Ba4HgSn11O16 (Pm) by r²SCANh → magnetic moment 0.00 μB/atom
SnSe3 (Cmcm) by rev-vdW-DF2 → magnetic moment 0.00 μB/atom
K3BiAs6Se12 (P-3) by r2SCAN → magnetic moment 0.00 μB/atom
CuInGeSe4 (I-4) by r2SCAN → magnetic moment 0.00 μB/atom
AgZn2GaSe4 (I-42m) by HSE06+D3 → magnetic moment 0.00 μB/atom
Bi2CdO4 (I4_1/amd) by r2SCAN → magnetic moment 0.00 μB/atom
Sc6AsSe3 (P2_1/m) by r2SCAN → magnetic moment 0.00 μB/atom
TaRe (Cmmm) by r2SCAN → magnetic moment 0.00 μB/atom
ZnAlSbTe (R3m) by r²SCANh → magnetic moment 0.00 μB/atom
BaGaAlTe4 (P4/nbm) by r²SCAN+rVV10 → magnetic moment 0.00 μB/atom
TiMnPt2 (P4/mmm) by r2SCAN → magnetic moment 0.73 μB/atom
YMn2O5 (Pbam) by r²SCAN+rVV10 → magnetic moment 0.00 μB/atom